Computed values

At the HSE06 on r²SCAN geometries level, an O atom (bonded to 1 In, 2 Ga and 1 Zn; 2.80 Å from the defect) at an O vacancy holding one H (charge +1; as H on metal; the missing O was bonded to 2 Ga and 1 Zn; nearest metals Ga at 1.8 Å, Zn at 2.1 Å, Ga at 2.3 Å, Zn at 2.9 Å and In at 3.2 Å) in a-In–Ga–Zn–O with cation ratio In:Ga:Zn = 2:1:2 (remark: such values missed their lab check; a learned potential made the glass) shows a quadrupole coupling C_Q of ¹⁷O of 3.24 MHz.
At the LC-ωPBE-D3(BJ)/SMD//B3LYP-D4 level, hydrolysis of the Al–N bond in the AlN cluster model Al(OH)2(H2O)-NHAl(OH)2(H2O) by H2O in aqueous solution (hydrolysis in pure water, 3 additional explicit water molecules) (remark: this method missed its lab check; includes the metal's uptake of water; the metal may hold too few waters; forms with a further bridge, which can be much lower, were left out) shows a Gibbs energy of the reactant complex relative to the separated reactants (25 °C) of -10.8 kJ/mol, a Gibbs energy of the transition state relative to the separated reactants (Al-N breaks, 25 °C) of 54.6 kJ/mol and a Gibbs energy of the product complex relative to the separated reactants (25 °C) of -47.0 kJ/mol.